## trigonal NiCo₂Si₆ (space group #164), Mn substituting for Co, 25% Mn doping
DFT (r2SCAN) results
remark: doubtful
net spin moment of the cell: 1.9 μB

## rhombohedral AlGa₂ScO₆ (space group #146), neutral missing Ga atom (site 1 of 2), calculated in a cell of 40 atoms
revPBE results
net spin moment of the cell: 3 μB
largest spin moment on one atom: 0.418 μB

## zinc-blende gallium phosphide, Mg substituting for Ga, 25% Mg doping
PBE+D3(BJ) results
remark: doubtful
net spin moment of the cell: 0.312 μB
largest spin moment on one atom: 0.041 μB

## ferroelectric orthorhombic hafnium oxide, P substituting for O (3-fold site), 1 of 16 replaced
DFT-PBE results
net spin moment of the cell: 1 μB
largest spin moment on one atom: 0.359 μB

## InGaSSe (space group P3m1), neutral In vacancy (next to 1 Ga and 3 S), 32-atom cell
PBE+D3 results
remark: doubtful
net spin moment of the cell: 0.295 μB
largest spin moment on one atom: 0.087 μB

## trigonal Mo₂S₃Te (space group #156), neutral antisite Mo on the Te sublattice, calculated in a cell of 24 atoms
DFT (LDA) results
net spin moment of the cell: 1.959 μB
largest spin moment on one atom: 1.236 μB

## trigonal Ga₆In₂Te₃Se₅ (space group #156), Sn substituting for Ga (site 1 of 6), 5.56% Sn doping
revPBE+D3(BJ) results
remark: doubtful
net spin moment of the cell: 0.273 μB
largest spin moment on one atom: 0.056 μB

## monoclinic SnAl₂Cd₃O₈ (space group #8), neutral missing Cd atom (site 2 of 3), calculated in a cell of 28 atoms
DFT-PBEsol results
net spin moment of the cell: 2 μB
largest spin moment on one atom: 0.258 μB

## orthorhombic Sn₂S₃Se (space group #46), Ga substituting for Sn (next to 4 S and 2 Se), 1 of 8 replaced
DFT-PBE results
remark: doubtful
net spin moment of the cell: 0.001 μB
largest spin moment on one atom: 0.000 μB

## WSSe, Sb substituting for S in a sheet, 1 in 12
DFT-PBE results
remark: doubtful: the moment doesn't fit the electron count, so bands are partly filled on this k-mesh
net spin moment of the cell: 0.563 μB
largest spin moment on one atom: 0.065 μB

## monoclinic titanium orthosilicate (space group #5), F substituting for O (site 4 of 5), 12.5% F doping
LAK results
net spin moment of the cell: 1 μB
largest spin moment on one atom: 0.484 μB

## trigonal GaIn₇N₈ (space group #156), neutral missing In atom (site 5 of 7), calculated in a cell of 48 atoms
PBE+D3 results
net spin moment of the cell: 3.001 μB
largest spin moment on one atom: 0.652 μB

## monoclinic AsPS₃ (space group #14), neutral missing P atom, calculated in a cell of 40 atoms
vdW-DF results
net spin moment of the cell: 1 μB
largest spin moment on one atom: 0.462 μB

## trigonal VWS₃Se (space group #156), Te substituting for Se, 1 of 4 replaced
hybrid DFT (HSE06) results
net spin moment of the cell: 3.999 μB
largest spin moment on one atom: 1.064 μB

## HfWO5 (space group Pmma), neutral O interstitial, 28-atom cell
DFT (r2SCAN) results
remark: doubtful
net spin moment of the cell: 0.167 μB
largest spin moment on one atom: 0.076 μB

## orthorhombic MgCaAsI (space group #25), Ge substituting for As, 1 of 8 replaced
DFT-PBEsol results
net spin moment of the cell: 1 μB
largest spin moment on one atom: 0.143 μB

## In2PAs (space group R3m), neutral P vacancy, 28-atom cell
DFT (LDA) results
remark: doubtful
net spin moment of the cell: 0.000 μB
largest spin moment on one atom: 0.000 μB

## orthorhombic Ge₃Si₃N₈ (space group #44), B substituting for Si (6-fold site), 1 of 6 replaced
DFT (LDA) results
net spin moment of the cell: 0.992 μB
largest spin moment on one atom: 0.441 μB

## monoclinic ZnMg₅S₆ (space group #12), neutral antisite Mg on the S sublattice (next to 6 Mg), calculated in a cell of 24 atoms
DFT (r2SCAN) results
remark: doubtful
net spin moment of the cell: 0.333 μB
largest spin moment on one atom: 0.029 μB

## anatase-type zirconia, Nb substituting for Zr, 1 of 10 replaced
DFT-PBEsol results
net spin moment of the cell: 0.926 μB
largest spin moment on one atom: 0.336 μB

## WCrSe4 (space group P-6m2), neutral Cr vacancy, 24-atom cell
rev-vdW-DF2 results
remark: doubtful: the moment doesn't fit the electron count, so bands are partly filled on this k-mesh
net spin moment of the cell: 2.941 μB
largest spin moment on one atom: 1.062 μB

## tetragonal InBN₂ (space group #115), Pb substituting for In, 1 of 8 replaced
BLYP results
remark: doubtful
net spin moment of the cell: 0.952 μB

## orthorhombic Nb₄Ta₂AsP₅ (space group #44), Zr substituting for Nb (site 4 of 4), 12.5% Zr doping
HSEsol results
remark: doubtful
net spin moment of the cell: 0.014 μB
largest spin moment on one atom: 0.003 μB

## wurtzite zinc oxide (space group #186), neutral missing Zn atom, calculated in a cell of 36 atoms
DFT-PBE results
remark: doubtful: the moment doesn't fit the electron count, so bands are partly filled on this k-mesh
net spin moment of the cell: 1.829 μB
largest spin moment on one atom: 0.250 μB

## orthorhombic GeSiO₄ (space group #20), Sb substituting for Ge, 1 of 4 replaced
DFT-PBEsol results
net spin moment of the cell: 1 μB
largest spin moment on one atom: 0.213 μB

## orthorhombic LiC (space group #71), B substituting for C, -1.5% biaxial strain in the (100) plane, 1/16 doping
revPBE results
net spin moment of the cell: 1 μB
largest spin moment on one atom: 0.348 μB

## trigonal Hf₂Si₃C₅ (space group #156), Y substituting for Hf (site 1 of 2), 1 of 8 replaced
DFT (r2SCAN) results
net spin moment of the cell: 1.001 μB
largest spin moment on one atom: 0.134 μB

## trigonal Ge₅Si₇ (space group #156), P substituting for Si (site 6 of 7), 1 of 21 replaced
revPBE results
remark: doubtful
net spin moment of the cell: 0.068 μB
largest spin moment on one atom: 0.002 μB

## Ge5SiN8 (space group I-4), neutral N vacancy (next to 3 Ge), 28-atom cell
TPSS results
net spin moment of the cell: 0.999 μB
largest spin moment on one atom: 0.232 μB

## wurtzite AlN (space group P63mc), neutral N vacancy, 48-atom cell
r²SCAN+D4 results
net spin moment of the cell: 1 μB
largest spin moment on one atom: 0.049 μB

## orthorhombic LiK₃Ge₄ (space group #62), Sr substituting for K (16-fold site), 1 of 12 replaced
DFT-PBEsol results
remark: doubtful
net spin moment of the cell: 0.500 μB
largest spin moment on one atom: 0.026 μB

## HfSnS4 (space group P-3m1), N substituting for S (next to 3 Hf), 1 in 16
optB88-vdW results
remark: doubtful
net spin moment of the cell: 0.430 μB
largest spin moment on one atom: 0.141 μB